{"compound": "hydroxylated (0001) surface of wurtzite ZnO with 5.6 bridging OH groups per nm²", "system": "Zn atom (in C2H5Zn; bonded to C, and to 2 O of the surface) of the adsorbed product of the step O-H* + ZnEt2 → O-ZnEt* + C2H6, 0.92 nm⁻² coverage", "method": "r²SCAN ΔSCF on r²SCAN+rVV10 geometries", "remark": "its lab check passed, but had no case like this; the slab has an unscreened polarization field; the product may have lower forms", "final-state (screening) part of the Zn 2p3/2 shift (relative to the substrate's own line) [eV]": -0.19}